Compound  Space group  Case  Theory  Remark  Result  expt.
Ta5VC6  C2/m  -  PET-OMat-S (machine-learned potential)  -  frequency of the lowest Γ-point optical mode (negative values denote imaginary frequencies) -67.99 cm-1  -
CuPt-ordered GaP₀.₅As₀.₅  -  ε_[112̄0] = +1.5%, uniaxial  PBEsol+D3(BJ)  -  frequency of the lowest Γ-point optical mode (negative values denote imaginary frequencies) 62.79 cm-1  -
SnGeSe2  -  sheet, +4% biaxial strain in its plane  DFT-PBEsol  -  frequency of the lowest Γ-point optical mode (negative values denote imaginary frequencies) 57.78 cm-1  -
intermetallic CuNb₂MoCo₈  P4̄m2  -  MACE-MPA-0 (machine-learned potential)  -  frequency of the lowest Γ-point optical mode (negative values denote imaginary frequencies) 65.03 cm-1  -
lead hafnium zirconium oxide Pb₂HfZrO₆  P4/mmm  -  DFT-PBEsol  -  frequency of the lowest Γ-point optical mode (negative values denote imaginary frequencies) -123.5 cm-1  -
ordered Sn₀.₁Si₀.₉  I4̄m2  -  DFT-PBEsol  -  frequency of the lowest Γ-point optical mode (negative values denote imaginary frequencies) 68.46 cm-1  -
yttrium indium nitride YInN₂  C2/m  -  PET-OMAD-S (machine-learned potential)  -  frequency of the lowest Γ-point optical mode (negative values denote imaginary frequencies) 98.05 cm-1  -
lonsdaleite silicon  -  -  DFT-r2SCAN  -  frequency of the lowest Γ-point optical mode (negative values denote imaginary frequencies) 110.0 cm-1  -
InBAs₂  R3m  -  DFT-PBEsol  -  frequency of the lowest Γ-point optical mode (negative values denote imaginary frequencies) 54.95 cm-1  -
manganese(II) carbonate  R3̄c  P = 5 GPa  DFT-PBEsol  -  frequency of the lowest Γ-point optical mode (negative values denote imaginary frequencies) 140.4 cm-1  -
ordered Zr₀.₅Ti₀.₅Ge  P4/mmm  -  DFT-PBE  -  frequency of the lowest Γ-point optical mode (negative values denote imaginary frequencies) 89.71 cm-1  -
hydrophilite (calcium chloride)  -  -  DFT-PBEsol  -  frequency of the lowest Γ-point optical mode (negative values denote imaginary frequencies) 44.15 cm-1; mean clamped-ion dielectric constant 2.886; directionally averaged long-wavelength refractive index 1.699  refractive index = 1.605 (hydrophilite, at 589 nm)
SbBiSe2Te  R3m  -  r2SCAN+D3(BJ)  -  frequency of the lowest Γ-point optical mode (negative values denote imaginary frequencies) 40.82 cm-1  -
ordered HgS₀.₆Se₀.₄  R3m  -  DFT (LDA)  -  frequency of the lowest Γ-point optical mode (negative values denote imaginary frequencies) 16.68 cm-1  -
stishovite (silicon dioxide)  -  ε_[110] = -1.2%, uniaxial  DFT-PBE  -  frequency of the lowest Γ-point optical mode (negative values denote imaginary frequencies) 221.0 cm-1; mean clamped-ion dielectric constant 3.462  unstrained SiO2 (α-quartz, P3121): electronic permittivity = 2.4
CaMg2Bi2  P-3m1  +0.5% uniaxial strain along [1-100]  DFT-PBEsol  -  frequency of the lowest Γ-point optical mode (negative values denote imaginary frequencies) 57.57 cm-1  -
hafnium diselenide  P4₂/mnm  -  PET-OMat-S+D3(BJ) (machine-learned potential)  -  frequency of the lowest Γ-point optical mode (negative values denote imaginary frequencies) -28.79 cm-1  -
HfTiS4  P-3m1  -1.2% uniaxial strain along [0001]  r2SCAN+rVV10  -  frequency of the lowest Γ-point optical mode (negative values denote imaginary frequencies) 34.09 cm-1  -
CuSbC₂O₆  R3̄  -  SevenNet-0 (machine-learned potential)  -  frequency of the lowest Γ-point optical mode (negative values denote imaginary frequencies) 69.15 cm-1  -
cadmium scandium gallium carbide CdScGaC₂  P4̄m2  -  DFT-PBE  -  frequency of the lowest Γ-point optical mode (negative values denote imaginary frequencies) -114.1 cm-1  -
Al₂CS  R3m  -  PET-MAD-S 1.6 (machine-learned potential)  -  frequency of the lowest Γ-point optical mode (negative values denote imaginary frequencies) 153.8 cm-1  -
intermetallic Pt₃Cd₃Sn₂  Pm  -  PET-OMAD-S (machine-learned potential)  -  frequency of the lowest Γ-point optical mode (negative values denote imaginary frequencies) 53.38 cm-1  -
SnGeO4  Cmmm  +3% biaxial strain in the (010) plane  rigid-ion Morse (force field)  -  frequency of the lowest Γ-point optical mode (negative values denote imaginary frequencies) 129.8 cm-1  -
barium magnesium iron hydride BaMgFeH₆  F4̄3m  -  DFT-PBEsol  doubtful  frequency of the lowest Γ-point optical mode (negative values denote imaginary frequencies) 79.16 cm-1  -
CuNiSbAs  P3m1  -  PET-OMat-S (machine-learned potential)  -  frequency of the lowest Γ-point optical mode (negative values denote imaginary frequencies) 99.25 cm-1  -
GeBiInTe4  I-4m2  -  DFT-PBEsol  -  frequency of the lowest Γ-point optical mode (negative values denote imaginary frequencies) -67.11 cm-1  -
monoclinic lithium carbonate  -  (100) in-plane biaxial strain of -2.25%  DFT-PBE  -  frequency of the lowest Γ-point optical mode (negative values denote imaginary frequencies) 102.0 cm-1; mean clamped-ion dielectric constant 2.419; directionally averaged long-wavelength refractive index 1.555  unstrained Li2CO3 (monoclinic, C2/c): refractive index = 1.43 (at 589 nm, lower of two listed values)
magnesium cadmium zinc oxide Mg₂CdZnO₄  Pm  -  SevenNet-l3i5 (machine-learned potential)  -  frequency of the lowest Γ-point optical mode (negative values denote imaginary frequencies) 82.08 cm-1  -
WSTe  R3m  P = 1 GPa  PBE+D3(BJ)  -  frequency of the lowest Γ-point optical mode (negative values denote imaginary frequencies) 153.9 cm-1; mean clamped-ion dielectric constant 15.38; directionally averaged long-wavelength refractive index 3.921  -
Ga₃PSb₂  Imm2  (010) in-plane biaxial strain of -2.4%  DFT-r2SCAN  -  frequency of the lowest Γ-point optical mode (negative values denote imaginary frequencies) 64.88 cm-1  -
TiSiC₂  P3m1  -  PET-OMat-S (machine-learned potential)  -  frequency of the lowest Γ-point optical mode (negative values denote imaginary frequencies) -52.65 cm-1  -
intermetallic HfCrFe₂  P4/mmm  -  DFT-PBEsol  -  frequency of the lowest Γ-point optical mode (negative values denote imaginary frequencies) 102.8 cm-1  -